formula; functional; remark; result
perovskite CaSnO3(010)/tetragonal ZrO2(001) interface; r²SCAN+rVV10 with HSE06 band edges; -; "hole barrier from CaSnO3 into ZrO2 0.233 eV; electron barrier from ZrO2 into CaSnO3 -1.25 eV"
PbS(110)/tetragonal PbTiO3(100) interface, lattice match 2; r²SCAN+rVV10 with HSE06 band edges; -; "hole barrier from PbS into PbTiO3 1.53 eV; electron barrier from PbTiO3 into PbS -0.880 eV"
DyCl3(001)/hexagonal MoTe2(0001) interface; r²SCAN+rVV10 with HSE06 band edges; 4f levels left out; "hole barrier from DyCl3 into MoTe2 -3.57 eV; electron barrier from MoTe2 into DyCl3 0.00867 eV"
Ge2Sb2Te5(0001)/Si(111) interface; r²SCAN+rVV10 with HSE06 band edges; -; "hole barrier from Ge2Sb2Te5 into Si 0.411 eV; electron barrier from Si into Ge2Sb2Te5 -0.372 eV"
Pnnm InS(100) on Pnma CaZrO3(100), fit 2; r²SCAN+rVV10 with HSE06 band edges; -; "hole barrier from InS into CaZrO3 1.53 eV; electron barrier from CaZrO3 into InS -2.22 eV"
ZnFe2O4(100)/ZnGa2O4(100) interface; r²SCAN+rVV10 with HSE06 band edges; -; "hole barrier from ZnFe2O4 into ZnGa2O4 1.12 eV; electron barrier from ZnGa2O4 into ZnFe2O4 -0.407 eV"
TiS3(10-1)/Rb2S(110) interface; r²SCAN+rVV10 with HSE06 band edges; -; "hole barrier from TiS3 into Rb2S 0.157 eV; electron barrier from Rb2S into TiS3 -1.72 eV"
Fddd Ag2SO4(001) on Fddd Ag2SeO4(001); r²SCAN+rVV10 with HSE06 band edges; -; "hole barrier from Ag2SO4 into Ag2SeO4 0.0619 eV; electron barrier from Ag2SeO4 into Ag2SO4 1.19 eV"